Calculated properties

With r²SCAN, we obtain for ScRu<sub>2</sub>Al<sub>2</sub> (P4/mbm, #127) an ε<sub>1</sub> at 633 nm of 0.19 and an Im(ε) at 633 nm of 17.
Calculations on PdPt<sub>9</sub>Sn<sub>2</sub> (P4/mmm, #123) with r²SCAN yield an ε<sub>1</sub> at 633 nm of -8.4 and an Im(ε) at 633 nm of 28.
With r²SCAN, we obtain for Y3Pd2Ge3 (Cmcm) an ε<sub>1</sub> at 633 nm of 3.0 and an Im(ε) at 633 nm of 16.
Calculations on Y<sub>4</sub>Rh<sub>2</sub>Pt (R-3m, #166) with r²SCAN yield an ε<sub>1</sub> at 633 nm of -2.7 and an Im(ε) at 633 nm of 19.
With r2SCAN+U, we obtain for TlNiAtO6 (P312) an ε<sub>1</sub> at 633 nm of 5.9 and an Im(ε) at 633 nm of 2.9.
With r²SCAN, we obtain for La<sub>2</sub>Ni<sub>4</sub>Ge<sub>3</sub>Sb (P-4m2, #115) an ε<sub>1</sub> at 633 nm of 0.19 and an Im(ε) at 633 nm of 15.
With r2SCAN+rVV10, we obtain for La8Bi3SbTe4 (R-3m) an ε<sub>1</sub> at 633 nm of 8.7 and an Im(ε) at 633 nm of 5.9.
With r²SCAN, we obtain for BaAl<sub>2</sub>Ge<sub>2</sub> (Pnma, #62) an ε<sub>1</sub> at 633 nm of 29 and an Im(ε) at 633 nm of 16.
Calculations on La<sub>2</sub>Pd<sub>9</sub>Al (Cmmm, #65) with r²SCAN yield an ε<sub>1</sub> at 633 nm of -5.0 and an Im(ε) at 633 nm of 24.
Calculations on La2Ni4ZnP3 (P-4m2) with r²SCAN yield an ε<sub>1</sub> at 633 nm of 1.7 and an Im(ε) at 633 nm of 13.
Calculations on HfNi<sub>2</sub>B<sub>4</sub> (Immm, #71) with r²SCAN yield an ε<sub>1</sub> at 633 nm of 0.03 and an Im(ε) at 633 nm of 21.
Calculations on Ca<sub>6</sub>Ni<sub>2</sub>Au (Immm, #71) with r²SCAN yield an ε<sub>1</sub> at 633 nm of -7.0 and an Im(ε) at 633 nm of 10.
Calculations on Ca<sub>2</sub>IrGe<sub>2</sub> (P4/mbm, #127) with r²SCAN yield an ε<sub>1</sub> at 633 nm of 7.2 and an Im(ε) at 633 nm of 17.
With r²SCAN, we obtain for Ti<sub>2</sub>WSi<sub>6</sub> (C222, #21) an ε<sub>1</sub> at 633 nm of 14 and an Im(ε) at 633 nm of 14.
With r2SCAN+rVV10, we obtain for Ba<sub>2</sub>RhAuN (P4/mmm, #123) an ε<sub>1</sub> at 633 nm of 0.48 and an Im(ε) at 633 nm of 9.7.
With r²SCAN, we obtain for La<sub>3</sub>Pt<sub>4</sub>Au<sub>2</sub> (C2/m, #12) an ε<sub>1</sub> at 633 nm of 8.3 and an Im(ε) at 633 nm of 17.
Calculations on Hf<sub>2</sub>CoIr (Fm-3m, #225) with r²SCAN yield an ε<sub>1</sub> at 633 nm of 9.5 and an Im(ε) at 633 nm of 27.
With r²SCAN, we obtain for RhIr2Pd (R-3m) an ε<sub>1</sub> at 633 nm of -30 and an Im(ε) at 633 nm of 30.
With r²SCAN, we obtain for Zr2Cu2Ag (P4/mbm) an ε<sub>1</sub> at 633 nm of 0.49 and an Im(ε) at 633 nm of 17.
With r²SCAN, we obtain for Tm<sub>2</sub>In (P6<sub>3</sub>/mmc, #194) an ε<sub>1</sub> at 633 nm of -4.0 and an Im(ε) at 633 nm of 16.
With r²SCAN, we obtain for SrPdPtGa<sub>2</sub> (P4/nmm, #129) an ε<sub>1</sub> at 633 nm of -12 and an Im(ε) at 633 nm of 10.
Calculations on Ba<sub>2</sub>ZnSi<sub>3</sub> (Fmmm, #69) with r²SCAN yield an ε<sub>1</sub> at 633 nm of 10 and an Im(ε) at 633 nm of 7.2.
With r²SCAN, we obtain for SrMg2In4Al (R-3m) an ε<sub>1</sub> at 633 nm of -21 and an Im(ε) at 633 nm of 27.
With r²SCAN, we obtain for Ba<sub>3</sub>HfIr<sub>2</sub>O<sub>9</sub> (P6<sub>3</sub>/mmc, #194) an ε<sub>1</sub> at 633 nm of 8.5 and an Im(ε) at 633 nm of 3.0.
Calculations on SrLaGe4 (I-4m2) with r²SCAN yield an ε<sub>1</sub> at 633 nm of -0.16 and an Im(ε) at 633 nm of 17.
With r²SCAN, we obtain for ZnGeAs<sub>2</sub> (P-4m2, #115) an ε<sub>1</sub> at 633 nm of 10 and an Im(ε) at 633 nm of 6.7.
With r²SCAN, we obtain for Ca<sub>2</sub>Ir<sub>3</sub>Si<sub>5</sub> (C2/c, #15) an ε<sub>1</sub> at 633 nm of 2.2 and an Im(ε) at 633 nm of 16.
Calculations on Sr<sub>2</sub>MgZn<sub>2</sub> (P4/mbm, #127) with r²SCAN yield an ε<sub>1</sub> at 633 nm of -9.1 and an Im(ε) at 633 nm of 6.2.
Calculations on ZrPtAl<sub>2</sub> (Cmcm, #63) with r²SCAN yield an ε<sub>1</sub> at 633 nm of 2.9 and an Im(ε) at 633 nm of 24.
With r²SCAN, we obtain for MgNbGe (P4/nmm) an ε<sub>1</sub> at 633 nm of 15 and an Im(ε) at 633 nm of 17.
Calculations on La<sub>2</sub>Ni<sub>4</sub>AlSi<sub>3</sub> (P-4m2, #115) with r²SCAN yield an ε<sub>1</sub> at 633 nm of 0.04 and an Im(ε) at 633 nm of 14.
With r²SCAN, we obtain for MgSn2 (Fddd) an ε<sub>1</sub> at 633 nm of -33 and an Im(ε) at 633 nm of 37.